Calculated properties

Al₄As₅In₂Sb in No. 156, +1% biaxial strain in the (0001) plane, other dimensions held; DFT (PBEsol); calculated band gap: 0.31 eV
AgBr₂Cl₂K₂Li in No. 25; vdW-DF3-opt1; calculated band gap: 2.18 eV
Co₃Mn₅V₃Zn in No. 156; DFT (PBEsol); calculated band gap: 0.00 eV
C2H5N11O2 in P-1, at 4.5 GPa; M05-2X; calculated band gap: 5.94 eV
Al₆CoLa in No. 123; HSE06 hybrid DFT; calculated band gap: 0.00 eV
CsMnSb in P4/nmm; DFT-LDA; calculated band gap: 0.48 eV
CSi₇ in No. 115; DFT-LDA; calculated band gap: 0.00 eV
AlAu₇ in No. 139; HSE06 hybrid DFT; calculated band gap: 0.00 eV
ordered ZnS₀.₅Se₀.₅ in No. 141; r2SCAN meta-GGA; calculated band gap: 0.00 eV
AsPb in No. 12, -4.5% uniaxial strain along [001], other dimensions held; optB88-vdW; calculated band gap: 0.00 eV
C₃Si₅ in No. 115, on the lattice of Ge5C3; DFT (PBEsol); calculated band gap: 0.00 eV
Cu₆InV in No. 123; r2SCAN meta-GGA (remark: not the ground state); calculated band gap: 0.00 eV
C2H4N2NiSe4 in P21/c; HSE06 hybrid DFT; calculated band gap: 2.63 eV
LaPtGa5 in P4/mmm; r2SCAN meta-GGA; calculated band gap: 0.00 eV
AcBa₂I₂LaO₄ in No. 8; r2SCAN meta-GGA; calculated band gap: 3.90 eV
SnBi4S7 in P-3m1; r2SCAN+rVV10; calculated band gap: 0.79 eV
LiPbRhTi in No. 216, on the lattice of LiZrRhPb; DD-RSH-CAM; calculated band gap: 1.06 eV
Ca₃HfO₇Ti in No. 107; HSE06 hybrid DFT; calculated band gap: 3.26 eV
Ge₅Pb₃Se₂Te₆ in No. 8, +1% uniaxial strain along [100], other dimensions held; DFT-LDA; calculated band gap: 0.41 eV
ordered Zn₀.₂₅Cd₀.₇₅Te in No. 221; HSE06 hybrid DFT; calculated band gap: 0.00 eV
Al₁₂Cr in No. 204; HSE06 hybrid DFT; calculated band gap: 0.00 eV
RuCuZn2 in P42/mmc; rMS-RPBEl; calculated band gap: 0.00 eV
ILuO in No. 129; r2SCAN+D3(BJ); calculated band gap: 3.68 eV
CrCsS₇Sb₂ in No. 5, spins up-up-down; SCAN0 (remark: doubtful: the step to a band edge, which was taken from another method's bands, may not hold here); calculated band gap: 3.09 eV